Calculated properties

At the rev-vdW-DF2 level, the bond scission of adsorbed CH$_{2}$C(O)CHC(CH)O that gives CH$_{2}$C(O)CHC(C)O* and H* on ruthenium (10$\bar{1}$1) shows a transition-state C–H bond length for the bond being broken of 1.53 Å, an absolute value of the transition-state imaginary frequency, frozen slab of 774 cm⁻¹, a net adsorbate charge at the transition state from Bader analysis of -1.38 e and a ZPVE correction to the forward barrier height of -0.11 eV.